We ran DFT-PBEsol on IrB (P4/nmm) and found that its ρ_0λ within the basal plane is 9.211 10⁻¹⁶ Ω m² and its bulk resistivity × MFP, c direction is 21.59 10⁻¹⁶ Ω m².

We ran vdW-DF-C09 on In2Nb (P4/mmm) and found that its ρ_0λ within the basal plane is 13.81 10⁻¹⁶ Ω m² and its bulk resistivity × MFP, c direction is 53.25 10⁻¹⁶ Ω m².

When CuNiIn2 (P4/mmm) (constrained to the Mg2NiCu lattice) is calculated with DFT-PBEsol, the ρ_0λ within the basal plane is 10.71 10⁻¹⁶ Ω m² and the bulk resistivity × MFP, c direction is 12.11 10⁻¹⁶ Ω m².

We ran DFT-PBEsol on PtZrBa (P4/nmm) and found that its ρ_0λ within the basal plane is 13.04 10⁻¹⁶ Ω m², its bulk resistivity × MFP, c direction is 21.47 10⁻¹⁶ Ω m², its Poisson's ratio (Voigt–Reuss–Hill average) is 0.336, its longitudinal wave velocity of the polycrystalline aggregate is 3.188 km s⁻¹, its aggregate shear-wave velocity V_S is 1.586 km s⁻¹ and its Debye temperature from elastic constants is 175.1 K.

We ran DFT (r2SCAN) on TaV2 (P-3m1) and found that its ρ_0λ within the basal plane is 5.319 10⁻¹⁶ Ω m² and its bulk resistivity × MFP, c direction is 4.514 10⁻¹⁶ Ω m².

When Ti3CuAl2 (P3m1) is calculated with DFT-PBEsol, the ρ_0λ within the basal plane is 8.275 10⁻¹⁶ Ω m², the bulk resistivity × MFP, c direction is 41.59 10⁻¹⁶ Ω m² and the Poisson's ratio (Voigt–Reuss–Hill average) is 0.394.

We ran DFT-PBEsol on Al3NbTi2 (P-3m1) and found that its ρ_0λ within the basal plane is 16.96 10⁻¹⁶ Ω m², its bulk resistivity × MFP, c direction is 13.98 10⁻¹⁶ Ω m², its Poisson's ratio (Voigt–Reuss–Hill average) is 0.302, its longitudinal wave velocity of the polycrystalline aggregate is 6.535 km s⁻¹, its aggregate shear-wave velocity V_S is 3.478 km s⁻¹ and its Debye temperature from elastic constants is 458.4 K.

When NiCuLaGe2 (I-4m2) is calculated with DFT-PBEsol, the ρ_0λ within the basal plane is 14.75 10⁻¹⁶ Ω m², the bulk resistivity × MFP, c direction is 9.479 10⁻¹⁶ Ω m², the Poisson's ratio (Voigt–Reuss–Hill average) is 0.309, the longitudinal wave velocity of the polycrystalline aggregate is 4.806 km s⁻¹, the aggregate shear-wave velocity V_S is 2.529 km s⁻¹ and the Debye temperature from elastic constants is 326.1 K.

We ran DFT (r2SCAN) on CuRh3 (P4/mmm) and found that its ρ_0λ within the basal plane is 5.603 10⁻¹⁶ Ω m² and its bulk resistivity × MFP, c direction is 8.364 10⁻¹⁶ Ω m².

When La2OCl (R-3m) is calculated with DFT (r2SCAN), the ρ_0λ within the basal plane is 12.45 10⁻¹⁶ Ω m² and the bulk resistivity × MFP, c direction is 13.83 10⁻¹⁶ Ω m².

We ran DFT-PBEsol on CuCaSi3 (I4mm) and found that its ρ_0λ within the basal plane is 12.65 10⁻¹⁶ Ω m², its bulk resistivity × MFP, c direction is 48.70 10⁻¹⁶ Ω m², its Poisson's ratio (Voigt–Reuss–Hill average) is 0.281, its longitudinal wave velocity of the polycrystalline aggregate is 6.429 km s⁻¹, its aggregate shear-wave velocity V_S is 3.550 km s⁻¹ and its Debye temperature from elastic constants is 461.8 K.

When Pd3Au (I4/mmm) (constrained to the AuCu3 lattice) is calculated with DFT (r2SCAN), the ρ_0λ within the basal plane is 6.502 10⁻¹⁶ Ω m² and the bulk resistivity × MFP, c direction is 7.134 10⁻¹⁶ Ω m².

We ran DFT-PBEsol on TiPt3 (I4/mmm) (on the lattice of TiAl3) and found that its ρ_0λ within the basal plane is 13.40 10⁻¹⁶ Ω m² and its bulk resistivity × MFP, c direction is 12.61 10⁻¹⁶ Ω m².

We ran DFT-PBEsol on Zn2AuTi3 (P4mm) and found that its ρ_0λ within the basal plane is 16.56 10⁻¹⁶ Ω m², its bulk resistivity × MFP, c direction is 259.7 10⁻¹⁶ Ω m² and its Poisson's ratio (Voigt–Reuss–Hill average) is 0.343.

When PdAgCu (P3m1) is calculated with r²SCAN+D3(BJ), the ρ_0λ within the basal plane is 8.233 10⁻¹⁶ Ω m² and the bulk resistivity × MFP, c direction is 12.29 10⁻¹⁶ Ω m².

When VZnGe (P4/nmm) is calculated with DFT-PBEsol, the ρ_0λ within the basal plane is 11.52 10⁻¹⁶ Ω m², the bulk resistivity × MFP, c direction is 28.93 10⁻¹⁶ Ω m² and the Poisson's ratio (Voigt–Reuss–Hill average) is 0.326.